* the reaction PO* → O* + P* on Ru(10-15): optB88-vdW//rev-vdW-DF2 (remark: not checked against measurements) reaction energy with each species adsorbed separately -0.95 eV
* *CNH₂ → *CNH + *H over Mo(110): r²SCAN+rVV10//rev-vdW-DF2 (remark: not checked against measurements) reaction energy with each species adsorbed separately -0.77 eV
* amorphous SiO2 with 4.1 OH per nm², reaction O-H* + MoO2Cl2 → O-MoO2Cl* + HCl at a full inhibitor layer of (3-aminopropyl)triethoxysilane (bound by APTES + H* → SiC7H18NO2* + C2H6O; 1.4 per nm²), 1.45 nm² cell: rev-vdW-DF2//r²SCAN+rVV10 (remark: not checked against measurements; one patch of a glass that a learned potential made; the slab has a lower form) reaction energy from the separated reactants to the adsorbed products 0.20 eV